DFT results

| crystal | case | functional | remark | isotropic part of the nitrogen-14 hyperfine tensor [MHz] | nitrogen-14 anisotropic hyperfine parameter (A∥ − a)/2 [MHz] | ¹⁴N nuclear quadrupole coupling constant [MHz] | integrated spin magnetization in the atom's Voronoi volume [electrons] |
|---|---|---|---|---|---|---|---|
| baddeleyite-type hafnium oxide | Ta–N defect pair (Ta_Hf–N_O), charge +1, spin 1/2, on the O site with 3 Hf at a mean 2.08 Å, about C1 symmetry, nucleus: N with 1 Ta at 2.02 Å and 2 Hf at 2.16 to 2.22 Å, part of the defect and with the most spin | DD-PBE0 on HSE06 geometries | this charge is never the stable one | 18.2 | 36.2 | 6.20 | 0.828 |